Simulation summary

Formula  System  Method  Remark  Co 2p3/2 core-electron binding energy (CEBE) from E_F on a scale anchored to one measured line [eV]
bare Co(0001) slab  surface Co atom (bonded to 9 Co, and to Cl and Hf of the adsorbate; 0.1 Å above the adsorbate-free surface's top heavy atom; one of 2 alike) beside intact adsorbed HfCl4, adsorbate coverage of 1.19 per nm²  r²SCAN ΔSCF on r²SCAN+rVV10 geometries  its lab check passed, but had no case like this; its calibration, in a metal, may not carry over; about the mean of a spin-split line  778.30